Ir(CO)3_ads + AlH3Cl_ads → IrH(CO)3_ads + AlH2Cl_ads over Ir(111) | RPBE//rev-vdW-DF2 (remark: this method puts whole depositions too far uphill; a bond is so stretched that an adsorbate may be little more than its pieces) | energy change of the surface reaction, each species adsorbed on its own: 0.17 eV
gas-phase reaction SiI2 → SiI + I | a collision-limit estimate on ωB97M-V//PBE0-D3(BJ) with Lindemann falloff (remark: not checked against measurements) | log10 of an upper bound on the rate constant in s⁻¹ at 300 °C, in 100 Pa of N2: -14.3
multilayer WS2 with 5 layers in AbA-CaC-AbA-CaC-AbA registry, stacking written from the bottom layer up, anion sites capitalized | rev-vdW-DF2 with spin-orbit coupling (remark: not checked against measurements) | average electrostatic potential at the atoms of layer 2 relative to those of layer 1 (layers numbered from the bottom): 67.9 mV | average electrostatic potential at the atoms of layer 3 relative to those of layer 2 (layers numbered from the bottom): -59.1 mV | average electrostatic potential at the atoms of layer 4 relative to those of layer 3 (layers numbered from the bottom): 59.1 mV | average electrostatic potential at the atoms of layer 5 relative to those of layer 4 (layers numbered from the bottom): -67.9 mV
rhombohedral GaInZnO4 in R3m, no. 160, interstitial Pt atom, μi = μi(pure element) for every species | rev-vdW-DF2 with HSE06 band edges (remark: a lower state may be missing; not checked against measurements) | midgap formation energy: 3.15 eV | favored charge state for the Fermi level at the gap center: 2 e
CH2CHCO(ads) → CHCHCO(ads) + H(ads) on the Ru(0001) surface | harmonic transition-state theory on optB88-vdW//rev-vdW-DF2 (remark: the same calculation in rev-vdW-DF2 missed its lab check on barriers) | log10 of the rate constant of the forward reaction in s⁻¹ at 200 °C: 11.5 | log10 of the rate constant of the forward reaction in s⁻¹ at 300 °C: 11.8 | log10 of the rate constant of the forward reaction in s⁻¹ at 400 °C: 12.0 | log10 of the site-normalized backward rate constant in s⁻¹ at unit coverages, 300 °C: 8.1
monoclinic HfO2 in P21/c, no. 14, Ti–vacancy defect pair (Ti_{Hf}–V_{O}), charge -2, spin 1, on the O site with 4 Hf at a mean 2.20 Å, about C1 symmetry, nucleus: Hf with 7 O at 2.08 to 2.27 Å, 3.39 Å from the atom with the most spin | HSE06 (remark: hardly checked against measurements for such a metal; the isotropic part lacks core polarization) | isotropic hyperfine coupling constant of ¹⁷⁷Hf: 4.86 MHz | axial hyperfine constant b of hafnium-177 with A∥ = a + 2b: -0.12 MHz
Nb in Im-3m, O trapped at a vacancy, O next to 5 Nb, including the vacancy's formation, O taken from H2O with release of H2 | RPBE on rescaled r²SCAN geometries (remark: not checked against measurements) | energy of solution ΔE_sol (ZPE not included): 0.82 eV | ΔE_sol (with r2SCAN ZPE correction): 0.60 eV
AlN, O–vacancy defect pair (O_{N}–V_{N}), lowest-energy configuration for each charge state | r2SCAN (remark: not checked against measurements) | P_min (q = -1, EF at VBM), lowest principal value of the elastic dipole tensor Pij (P > 0 for expansion): -2.1 eV | middle eigenvalue of the elastic dipole tensor, charge state -1, EF at the valence band maximum (positive for lattice expansion): 4.3 eV | maximum principal elastic dipole, charge -1, EF − E_VBM = 0 (positive for expansion): 4.4 eV
a proton bound to N at the 180° domain wall on (11-20) in wurtzite AlN, the armchair inversion boundary, charge +1, one defect per 107 Å² of wall, wall moving held flat | HSE06 on r²SCAN+rVV10 geometries (remark: not checked against measurements) | ΔE‡ for motion of the undefected domain wall, same area of wall: 2.017 eV
single Co atom on freestanding 1H-WSe2 monolayer with one Se vacancy in the top Se layer | rev-vdW-DF2 on r²SCAN+rVV10 geometries (remark: not checked against measurements) | penetration barrier from above, relative to the landing site: 2.65 eV | crossing barrier from the lower face to the upper face, with the landed adatom as initial state: 0.77 eV
Mo(110) with 3.6×10¹⁴ F/cm² on its terrace, etch step *MoOF2 + *F → MoOF3(g) (the Mo is an adatom, and takes F from the terrace), 1.12 nm² supercell | r²SCAN+rVV10 (remark: not checked against measurements; the open-shell product is less sure) | reaction energy to the separated products: 4.76 eV | desorption energy of the gas-phase product from its most stable adsorbed configuration found: 4.54 eV
amorphous In-Ga-Zn-O (In:Ga:Zn = 4:2:3), Ga atom (bonded to 4 O; 3.78 Å from the defect) at interstitial H (charge +1; as a hydroxyl; nearest metals Zn at 2.5 Å, In at 2.6 Å, Ga at 2.6 Å, In at 3.3 Å and Ga at 3.4 Å) | r2SCAN (remark: such values missed their lab check; a learned potential made the glass; includes a lasting rearrangement of the glass) | ⁷¹Ga quadrupolar coupling constant C_Q: 13.5 MHz | EFG asymmetry parameter η: 0.85
a single Mo adatom on bare InP(110) | rev-vdW-DF2 (remark: the same calculation in r2SCAN+rVV10 missed its lab check on metal adatoms; the adatom is metastable, as it's lower once it enters or rearranges the surface; it lies within the top layers, so is no ordinary adatom; functionals disagree on its spin) | E_ads (vs. isolated atom, negative = bound): -3.809 eV
D022 TaAl3 | PBEsol | lattice constant a: 3.828 Å | c: 8.500 Å; vs observed: a = 5.433 Å (D0_22 type, larger face-centred cell)
V_O near the a-SiO2/a-InGaZnO4 interface, d = 1.3 Å from interface 1 into a-InGaZnO4, first shell 1 Ga / 2 In | HSE06 (remark: one site in one model; a metastable level; the glass itself may hold the carrier; not converged with the cell's size; this method missed its lab check; includes rebonding) | vertical CTL (+1 → 0) referenced to the VBM of a-InGaZnO4: 3.40 eV | E_relax after vertical transition (+1 → 0): 1.26 eV | vertical CTL (0 → +1) referenced to the VBM of a-InGaZnO4: 0.82 eV | E_relax after vertical transition (0 → +1): 1.32 eV | ΔQ (+1/0): 17.3 amu^½ Å
TiCl4 adsorbed on hydroxylated α-Al2O3(0001) with 15.3 × 10¹⁴ bridging OH per cm², undissociated, 0.73 molecules/nm² | r²SCAN+rVV10 | net Bader charge of the adsorbate: -0.21 e | adsorption-induced vacuum level shift: 1.96 eV
amorphous In-Ga-Zn-O (In:Ga:Zn = 2:3:1), Ga atom (with a share of the trapped electrons; neighbours O at 1.86, 1.91 and 1.92 Å; nearest metal Ga at 2.40 Å; 3.16 Å from the defect) at interstitial H (charge -1; as a hydroxyl; nearest metals Zn at 2.5 Å, Ga at 2.5 Å, Ga at 2.6 Å, Ga at 2.8 Å and Ga at 3.2 Å) | LAK on r²SCAN geometries (remark: such values missed their lab check; a learned potential made the glass; metals trap two of the electrons, and in HSE06 such forms are almost never as stable as charge +1) | ⁷¹Ga quadrupolar coupling constant C_Q: -27.6 MHz | EFG asymmetry parameter η: 0.16
monoclinic (P21/c) Hf0.5Zr0.5O2 with Tb on 12.5% of the cation sites and compensating vacancies on 3.12% of the O sites, stress-free, one quasi-random Hf14Zr14Tb4O62 cell | r²SCAN+rVV10 | effective coordination number of O: 3.4 | mean O bond length: 2.142 Å
a single Rh adatom on Ta(110) | RPBE (remark: the same calculation in r2SCAN+rVV10 missed its lab check on barriers) | ΔE_hop, easy direction: 0.592 eV
gaseous RuH2Cl, name: chlorodihydridoruthenium | ωB97M-V//ωB97X-D3(BJ) (remark: not checked against measurements; a species has a lower, rearranged form; a ground state's spin is unsure) | adiabatic ionisation potential (AIP) for forming the rearranged cation: 8.24 eV
reaction of [WO2F2(OH)(H2O)]⁻ with HF in water to give [WO2F3(H2O)]⁻ and H2O | r²SCAN-D4/SMD//B3LYP-D4 with no outer waters (remark: not checked against measurements, and ωB97M-V/SMD's mean absolute error on binding constants is 8.1 log units) | log10(Keq) at T = 25 °C: 7.0
adsorbed Mo(CO)6 on hydroxylated hexagonal-phase La2O3(0001) with a hydroxyl density of 10.0 OH nm⁻², undissociated, 0.83 molecules/nm² | r²SCAN+rVV10 (remark: one of several forms of this termination; the surface is metastable, as it has a lower form; a bond of the surface opens) | net Bader charge of the adsorbate: -0.36 e | adsorption-induced vacuum level shift: 1.69 eV
amorphous In-Ga-Zn-O (In:Ga:Zn = 2:1:3), Zn atom (neighbours O at 1.89, 1.96 and 2.16 Å; H at 1.69 Å; nearest metal Ga at 2.64 Å; 1.69 Å from the defect) at an O vacancy holding one H (charge 0; as H on metal; the missing O was bonded to 2 In, 1 Ga and 1 Zn; nearest metals Zn at 2.1 Å, In at 2.2 Å, In at 2.2 Å, Ga at 2.2 Å and Zn at 3.4 Å) | r2SCAN (remark: a learned potential made the glass; this form is never the stable one in HSE06) | spin-up minus spin-down s-electron count in the atomic PAW sphere: 0.009 electrons | np↑ − np↓ within the atomic PAW sphere: 0.015 electrons | net spin of d character in the atom's projector augmented-wave sphere: 0.007 electrons
planar-constrained hexagonal h-ZnO with 66.7% of the cations replaced by Mg, εxx = εyy = -1% referred to the wurtzite phase's (0001) plane, one SQS realization, Mg32Zn16O48 | r²SCAN+rVV10 | effective coordination number of Mg: 3.8 | mean Mg bond length: 1.901 Å | effective coordination number of Zn: 3.4 | mean Zn bond length: 1.883 Å | effective coordination number of O: 3.6 | mean O bond length: 1.895 Å
near-interface Ge dangling-bond defect (three Ge–Ge back bonds) in the nitrided GeO2/Ge(001) stack, 0.9 Å on the germanium side of interface no. 1 | HISS (remark: one site in one model; the same calculation in HSE06 failed its lab check on Si and SiC) | Hubbard U of the defect level, U_eff, with q = 0 as the middle charge state: 0.62 eV
an α-In2Se3-type monolayer of Ga2S3, at +2% biaxial strain, uniform polarization reversal at fixed lattice, starting with the fourfold metal below and sixfold above, s is the path length over all atoms | r²SCAN+rVV10 (remark: not checked against measurements) | energy relative to the start at s = 0.31 Å: 6.6 meV per 5-atom cell | energy relative to the start at s = 0.73 Å: 26.5 meV per 5-atom cell | energy relative to the start at s = 1.01 Å: 40.1 meV per 5-atom cell | energy relative to the start at s = 1.34 Å: 48.4 meV per 5-atom cell | energy relative to the start at s = 1.64 Å: 52.3 meV per 5-atom cell | energy relative to the start at s = 2.01 Å: 53.1 meV per 5-atom cell
4H-SiC, vacancy–vacancy defect pair (V_{C}–V_{Si}), 4H, charge state +1, S = 3/2, hexagonal C and Si sites (hh), approximately C_3v symmetry | PBEsol on HSE06 geometries (remark: such values missed their lab check; a state with opposed spins is lower; not HSE06's ground state; not a gapped ground state in this method; not corrected for spin contamination) | ZFS parameter D (spin-spin only): 1191 MHz | magnitude of the transverse zero-field splitting from dipolar spin-spin coupling alone: 0.00 MHz
Ca-doped antipolar o-Hf0.5Zr0.5O2 (Pbca), Ca on 3.12% of cation sites, 1.56% compensating and 1.56% uncompensated V_O as fractions of O sites, unstressed, disorder represented by a single Zr16Hf15CaO62 quasirandom cell | LDA (remark: not checked against measurements) | energy above the polar orthorhombic phase (Pca2_1): -10.0 meV per formula unit
methyl-functionalized amorphous SiO2 (model of SiOCH) with 2.8 Si-CH3/nm² and 1.4 OH/nm², Mo(C6H6)2 adsorbed, surface cell area 1.45 nm² | transition-state theory on rev-vdW-DF2//r²SCAN+rVV10 (remark: not checked against measurements; a structure isn't fully relaxed; one patch of a glass that a learned potential made; the slab may have a lower form) | activation energy of non-dissociative desorption at 250 °C (Arrhenius): 0.54 eV | log10[k_des,mol (s⁻¹)] at 150 °C: 10.2 | log10[k_des,mol (s⁻¹)] at 250 °C: 11.4 | log10[k_des,mol (s⁻¹)] at 350 °C: 12.2 | log10[k_des,mol (s⁻¹)] at 450 °C: 12.8
gaseous PMe3, name: trimethylphosphine | ωB97M-V without VV10//ωB97X-D3(BJ) | permanent electric dipole moment: 1.19 D
gas-phase reaction MnCp2 + NH3 → MnCp(NH2) + CpH | ωB97M-V//PBE0-D3(BJ) (remark: not checked against measurements; the saddle lies below the separated products; a ground state's spin is unsure; the barrier from the reactants' complex may be much higher) | apparent enthalpy barrier of the single step at 298 K, relative to infinitely separated reactants: 73.3 kJ mol⁻¹ | single-step activation free energy from separated reactants at 298 K and 1 bar: 122 kJ mol⁻¹ | single-step activation free energy from separated reactants at 500 K and 1 bar: 155 kJ mol⁻¹ | single-step activation free energy from separated reactants at 700 K and 1 bar: 187 kJ mol⁻¹
bare Pt(111), one impact of a neutral 14.3 eV Xe atom, incident at 45° from the normal, on a line that passes 0.97 Å from Pt at the top and 1.34 Å from Pt at the top, slab at 0 K, depths below the host's highest atom, negative above it | r²SCAN molecular dynamics (remark: one trajectory, not a mean) | potential energy gained by the system at time 316.6 fs: 3.30 eV